monoclinic TeSe₃O₉ (Cc, #9) by r²SCAN → electronic part of the relative permittivity (ε_el) 3.91, ε_ion 8.86, refr. index 1.98, Δn 0.079, reflectance in the transparent region below the gap 0.108, electronic dipole polarizability 22.7 Å³ per formula unit
orthorhombic CuNd₂KS₄ (Cmcm, #63) by r²SCAN → maximum phonon frequency 327 1/cm, frequency of the uppermost LO branch as q → 0 326 1/cm, ⟨ω_ph⟩ 167 1/cm, Θ_D from the first moment of the phonon DOS 320 K, widest phononic band gap 27 1/cm, zero-point energy 31.0 meV per atom
triclinic LiYMo₂O₈ (lithium yttrium double molybdate) (P1̄, #2), CB electrons by r2SCAN + spin-orbit coupling (remark: The electrons are so heavy that they may hop rather than move in bands, which the calculation assumes) → maximum S²σ/τ at 300 K 4.3 ×10¹⁰ W/(m K² s), maximum S²σ/τ at 600 K 5.1 ×10¹⁰ W/(m K² s), maximum S²σ/τ at 900 K 5.0 ×10¹⁰ W/(m K² s)
orthorhombic LiK₃P₂O₇ (C222₁, #20), positive charge carriers (holes) by r2SCAN + spin-orbit coupling (remark: The holes are so heavy that they may hop rather than move in bands, which the calculation assumes) → S (300 K, doping 1e+18 cm⁻³) 768 μV K⁻¹, S (300 K, doping 1e+19 cm⁻³) 570 μV K⁻¹, S (300 K, doping 1e+20 cm⁻³) 372 μV K⁻¹, S (300 K, doping 1e+21 cm⁻³) 175 μV K⁻¹
cubic TiSr₆O₈ (Fm3̄m, #225) by r²SCAN → rms atomic displacement of strontium per Cartesian direction at 0 K 0.040 Å, rms atomic displacement of titanium per Cartesian direction at 0 K 0.040 Å, rms atomic displacement of oxygen per Cartesian direction at 0 K 0.058 Å
orthorhombic Ag₄CsCl₇ (Immm, #71) by r2SCAN+rVV10 → average self-force constant of Cs 19 N/m, average self-force constant of Ag 78 N/m, average self-force constant of Cl 50 N/m
tetragonal Sc₂Pr₂BaO₇ (P4₂/mnm, #136) by r²SCAN → vibrational contribution to the free energy at 50 K 55 meV per atom, vibrational contribution to the free energy at 100 K 54 meV per atom, vibrational contribution to the free energy at 200 K 43 meV per atom, vibrational contribution to the free energy at 298 K 23 meV per atom, vibrational contribution to the free energy at 600 K -74 meV per atom, vibrational contribution to the free energy at 1000 K -260 meV per atom
tetragonal ZnCdTe₂ (P4̄m2, #115), Te 3d core level, reference: NiTe2, in space group 164 by r²SCAN → binding energy E_B (E_VBM = 0) 572.21 eV, core-electron binding energy shift (ΔCEBE) -0.41 eV, initial-state contribution to the core-level shift -1.37 eV, screening correction to the initial-state core-level shift 0.95 eV
orthorhombic perovskite sodium trifluorozincate by r²SCAN → Na phonon band center 184 1/cm, Zn phonon band center 197 1/cm, F phonon band center 268 1/cm
orthorhombic Y₂BaTe₄ (Cmcm, #63) by r2SCAN+rVV10 → rms atomic displacement of barium per Cartesian direction at 0 K 0.044 Å, rms atomic displacement of yttrium per Cartesian direction at 0 K 0.043 Å, rms atomic displacement of tellurium per Cartesian direction at 0 K 0.042 Å
trigonal Mo₂TeSe₂S (P3m1, #156) by HSE06 + spin-orbit coupling → intrinsic Seebeck coefficient along the a axis at 300 K 20 μV K⁻¹, intrinsic Seebeck coefficient along the a axis at 600 K 16 μV K⁻¹, intrinsic Seebeck coefficient along the a axis at 900 K 8 μV K⁻¹
SnGeO4 (I41md), at 300 K by r²SCAN → median phonon mean free path for heat conduction 47 nm, median speed of heat-carrying phonons 4.0 km/s, median lifetime of heat-carrying phonons 10 ps